Simulation summary

With DFT-r2SCAN, we obtain for an In atom (bonded to 5 O; 3.81 Å from the defect) at interstitial H (charge -1; as H on metal; nearest metals In at 1.7 Å, Ga at 1.9 Å, Zn at 2.9 Å, Ga at 3.0 Å and Ga at 3.2 Å) in amorphous In-Ga-Zn oxide (In:Ga:Zn = 3:1:2) (remark: not checked against measurements; a learned potential made the glass; usually not the lowest form at this charge; without the cell's charged background, about 0.2 eV higher per unit of positive charge; with the core hole its sign may differ) an In 1s XPS binding energy shift (initial-state approximation) referenced to the mean of all In sites in the defect-free film of -0.19 eV and an initial-state In 1s core-level binding energy shift relative to the same atom in the defect-free structure of 0.04 eV. Calculations on an In atom (neighbours O at 2.09, 2.17, 2.17, 2.23 and 2.53 Å; H at 1.86 Å; nearest metal Zn at 3.01 Å; 1.86 Å from the defect) at an O vacancy holding one H (charge +1; as H on metal; the missing O was bonded to 2 In and 1 Zn; nearest metals In at 2.1 Å, In at 2.1 Å, Zn at 2.3 Å, Ga at 2.9 Å and Zn at 3.1 Å) in InGaZnO₄ (amorphous) with DFT-r2SCAN (remark: not checked against measurements; a learned potential made the glass; the structure isn't a minimum in HSE06; without the cell's charged background, about 0.2 eV higher per unit of positive charge; with the core hole its sign may differ) yield an In 1s XPS binding energy shift (initial-state approximation) referenced to the mean of all In sites in the defect-free film of 0.40 eV and an initial-state In 1s core-level binding energy shift relative to the same atom in the defect-free structure of 0.44 eV.